Computed values

In3GaSe3S in P3m1; PBE+D3(BJ); hole conductivity effective mass (directional harmonic mean) 0.157 m₀
GeSi3 in Cm; GLLB-SC; hole conductivity effective mass (directional harmonic mean) 0.205 m₀
yttrium indium gallium oxide (YInGa2O6) in P-3m1; DFT-PBE; hole conductivity effective mass (directional harmonic mean) 1.957 m₀
lanthanum tantalum oxide (LaTaO4) in P2/c; WC; hole conductivity effective mass (directional harmonic mean) 1.862 m₀
Mg3CdHgSSe4 in Pm, +1.2% biaxial strain in the (001) plane; DFT-PBE; hole conductivity effective mass (directional harmonic mean) 0.272 m₀
indium gallium oxide (InGa3O6) in Cm; DFT-PBEsol (remark: doubtful); hole conductivity effective mass (directional harmonic mean) 3.221 m₀
B2PN, ultrathin sheet, uniaxial ε = +1.6% along the shortest lattice translation; DFT-PBEsol; hole conductivity effective mass (directional harmonic mean) 0.313 m₀; E_strained − E_unstrained 4.596 meV/atom; σ2D (uniaxial, tensile positive) 2.581 N/m
B2PSb in R3m; GLLB-SC; hole conductivity effective mass (directional harmonic mean) 0.257 m₀
magnesium cadmium zinc oxide (Mg2CdZnO4) in Pm, +0.8% equibiaxial strain in (001); AM05; hole conductivity effective mass (directional harmonic mean) 0.834 m₀; E_strained − E_unstrained 0.709 meV/atom; mean in-plane stress σ∥ (positive = tensile) 1.147 GPa
CsLiS in P63/mmc; DFT-PBEsol (remark: doubtful); hole conductivity effective mass (directional harmonic mean) 0.896 m₀
β-NaFeO2-type MgSiN2, +1% [100] uniaxial strain; DFT-PBE; hole conductivity effective mass (directional harmonic mean) 1.429 m₀; E_strained − E_unstrained 0.787 meV/atom; axial stress under uniaxial loading (tensile positive) 2.435 GPa
TiSiC2 in P63mc, -3% biaxial strain in the (0001) plane, other dimensions held; DFT-PBEsol; hole conductivity effective mass (directional harmonic mean) 0.379 m₀; E_strained − E_unstrained 32.52 meV/atom; mean in-plane stress σ∥ (positive = tensile) -15.87 GPa
Ca2OF2 in Cmmm, at 1.5 GPa; DFT-PBEsol (remark: doubtful); hole conductivity effective mass (directional harmonic mean) 2.512 m₀
CSi5N8 in I-4, -0.5% [001] uniaxial strain; DFT (LDA) (remark: doubtful); hole conductivity effective mass (directional harmonic mean) 1.450 m₀
GeSi4C5 in Cm, under 12 GPa pressure; DFT-PBE; hole conductivity effective mass (directional harmonic mean) 0.484 m₀
barium strontium hafnium oxide (BaSr2Hf3O9) in P-3m1; DFT-PBEsol (remark: doubtful); hole conductivity effective mass (directional harmonic mean) 1.209 m₀
Al3PAs2 in I-4m2; PW91; hole conductivity effective mass (directional harmonic mean) 0.267 m₀
WMo3Te8 in Imm2, +2.4% uniaxial strain along [010], other dimensions held; rev-vdW-DF2 (remark: doubtful); hole conductivity effective mass (directional harmonic mean) 0.697 m₀
GeHf2O6 in C222; DFT-r2SCAN (remark: doubtful); hole conductivity effective mass (directional harmonic mean) 2.804 m₀
M'-YTaO4, -1.5% equibiaxial strain in (001); DFT-PBEsol; hole conductivity effective mass (directional harmonic mean) 1.843 m₀; E_strained − E_unstrained 5.325 meV/atom; mean in-plane stress σ∥ (positive = tensile) -4.515 GPa
CsCl-type TlBr in Pm-3m; DFT (LDA); hole conductivity effective mass (directional harmonic mean) 0.259 m₀; vs observed: hole mass = 0.7 m_e (cubic, polaron)
cubic perovskite CsMgF3; DFT-PBE; hole conductivity effective mass (directional harmonic mean) 1.426 m₀
α-B6O; r2SCAN+rVV10 (remark: doubtful); hole conductivity effective mass (directional harmonic mean) 0.508 m₀
Pb4S2SeTe in R3m; DFT-PBEsol (remark: doubtful); hole conductivity effective mass (directional harmonic mean) 0.136 m₀
barium titanium tin oxide (Ba2TiSnO6) in P4/mmm, +2.4% [001] uniaxial strain; DFT-PBE (remark: doubtful); hole conductivity effective mass (directional harmonic mean) 1.371 m₀
indium scandium oxide (InScO3) in C2/m; WC; hole conductivity effective mass (directional harmonic mean) 2.705 m₀
Y2ScGaN4 in R-3m, -3% uniaxial strain along [1-100]; DFT-PBEsol; hole conductivity effective mass (directional harmonic mean) 0.591 m₀; E_strained − E_unstrained 8.026 meV/atom; axial stress under uniaxial loading (tensile positive) -7.176 GPa
W2Mo2Se7Te in Cm; GFN1-xTB (tight binding) (remark: doubtful: it relaxed to a cell whose proportions differ from the given one's by over 8%); hole conductivity effective mass (directional harmonic mean) 0.797 m₀
CdGaS2Cl in P2/m; DFT (LDA); hole conductivity effective mass (directional harmonic mean) 0.671 m₀
tin tungsten oxide (SnWO5) in Pm, +3.6% [001] uniaxial strain, lateral dimensions fixed; DFT-r2SCAN; hole conductivity effective mass (directional harmonic mean) 2.132 m₀
Sc2Al3B3N8 in Pm; LAK; hole conductivity effective mass (directional harmonic mean) 1.377 m₀
Mg2SnSiN4 in I-4; PBEsol+D3(BJ); hole conductivity effective mass (directional harmonic mean) 1.054 m₀